## methylated amorphous SiO2 (a model of SiOCH), with 2.8 Si-CH3 and 1.4 OH per nm², reaction O-H* + Ru(cymene)(chd) → O-Ru(chd)(cymene·H)* (Ru(cymene)(chd) = (1,3-cyclohexadiene)(p-cymene)ruthenium) at a full inhibitor layer of acetic acid (bound by AcOH + OH* → C2H3O2* + H2O; 0.7 per nm²), 1.45 nm² cell, gas at 10 Pa
transition-state theory on ωB97M-V//r2SCAN+rVV10 results
remark: not checked against measurements; an unconfirmed saddle; one patch of a glass that a learned potential made; the product can fall back, so it assumes a further step that takes 1 s; the slab may have a lower form; with estimated vibrations
log₁₀ of the net reaction rate per surface site (s⁻¹) at 150 °C, side reactions ignored: -26.8
log₁₀ of the net reaction rate per surface site (s⁻¹) at 250 °C, side reactions ignored: -24.8
log₁₀ of the net reaction rate per surface site (s⁻¹) at 350 °C, side reactions ignored: -23.4